Simulation summary

formula  space group  case  functional  resistivity at 600 K by DMFT [μΩ cm]
Mn3Al2Si4  I4/mmm, #139  double counting: fixed, bands: r2scan, kelvin: 600  r2SCAN+DMFT at 600 K with a fixed double counting, paramagnetic, with an assumed rate for phonons  442